| crystal | space group | system | theory | result | observed |
|---|---|---|---|---|---|
| KTaSe3 | P21/c | - | HSE | calculated VBM–CBM gap 0.6 eV | - |
| Co3Be2Ge | P-3m1 | - | r²SCAN | crystal density 7.74 g/cm^3; energy above the lowest-energy combination of other phases -11 meV per atom; cohesive energy Ec 4.48 eV atom⁻¹; density of states at the Fermi energy 0.25 per eV per atom | - |
| (AsCl4)(BrCl2) | P-421m | - | r²SCAN+D4 | crystal density 2.46 g/cm^3; energy above the lowest-energy combination of other phases 13 meV per atom | - |
| Ni2GaOF5 | I41md | - | r²SCAN | total magnetic moment per atom 0.0 Bohr magnetons per atom | - |
| LaRhSi | P213 | - | r²SCAN+rVV10 | shear modulus G 20 GPa; E 56 GPa | - |
| Rb2MnCl4F2 | I4/mmm | - | r²SCAN+rVV10 | mean atomic volume 24 A^3/atom | - |
| Sr2FeN2 | I4/mmm | - | r²SCAN | total magnetic moment per atom 0.4 Bohr magnetons per atom | - |
| Cs2AgCuO2 | C2/m | gap: HSE06 | the Bethe-Salpeter equation (on r²SCAN's bands, from HSE06's gap) | E_opt (lowest bright exciton, band gap from HSE06) 1.88 eV | - |
| V2O3 | Ibca | - | r²SCAN | formation energy per atom -2.7 eV atom⁻¹ | V2O3 (karelianite, R-3c): formation enthalpy = -1226 kJ/mol (298 K) |
| CsNaMgO2 | C2/c | - | HSE | calculated VBM–CBM gap 4.7 eV | - |
| Cs2InNbSe4 | C2 | - | r²SCAN+rVV10 | crystal density 4.28 g/cm^3; energy above the lowest-energy combination of other phases 141 meV per atom; cohesive energy Ec 3.79 eV atom⁻¹ | - |
| Ta4Re5 | I4/mmm | - | GGA-PBE | formation energy per atom -0.3 eV atom⁻¹ | - |
| AgAuHgP2 | Cmcm | - | HSE | calculated VBM–CBM gap 0.0 eV | - |
| LaCuO(BO3) | P-6 | - | r²SCAN | maximum local magnetic moment 0.58 Bohr magnetons; magnetization 0.00 T; energy gain of the FM state over the most stable alternative spin configuration -153 meV per magnetic atom | - |
| Tl2CuBeF6 | C2/c | - | r²SCAN | crystal density 6.32 g/cm^3; cohesive energy Ec 4.11 eV atom⁻¹ | - |
| Ba2PuNbO6 | C2/m | - | r²SCAN | maximum local magnetic moment 4.26 Bohr magnetons; magnetization 0.37 T; energy gain of the FM state over the most stable alternative spin configuration 1 meV per magnetic atom | - |
| Mg3Ag8Ga5 | Pm-3m | - | r²SCAN | formation energy per atom -0.1 eV atom⁻¹ | - |
| NaZnAs | P-6m2 | - | r²SCAN+rVV10 | mean atomic volume 22 A^3/atom | - |
| RbSrBi | R-3m | - | r²SCAN | mean atomic volume 48 A^3/atom | - |
| NiPd4Cu3 | Im-3m | spin-restricted | r²SCAN | crystal density 10.70 g/cm^3; cohesive energy Ec 4.15 eV atom⁻¹; density of states at the Fermi energy 0.869 per eV per atom | - |
| RbAuO | I4/mmm | - | HSE | calculated VBM–CBM gap 2.7 eV | - |
| kyawthuite (BiSbO4) | C2/c | - | r²SCANh | calculated VBM–CBM gap 4.3 eV | - |
| MgAlPSe | Pmn21 | - | r²SCAN+rVV10 | crystal density 2.91 g/cm^3; energy above the lowest-energy combination of other phases 84 meV per atom; cohesive energy Ec 3.97 eV atom⁻¹ | - |
| LiVO2 | P63/mmc | spin-restricted | r²SCAN | crystal density 4.63 g/cm^3; cohesive energy Ec 5.57 eV atom⁻¹ | LiVO2 (R-3m): density = 4.4 g/cm³ |